Calculated properties

Within r²SCAN, B interstitial at the coincidence-site interface between θ-CuAl2(001) (Al-terminated) and WC-type TaN(0001) (N-terminated) (most stable interstitial site that displaces no host atom, one solute atom per 1.08 nm², matched at 3:15 surface cells, rotated by 15°, TaN strained by 0.1% and -3.7%) (remark: not checked against measurements; an idealized interface, with no sites tried inside the TaN) is found to have a ΔE for moving the solute from an interstitial site in bulk CuAl2 to the segregation site (negative = downhill) of -0.43 eV.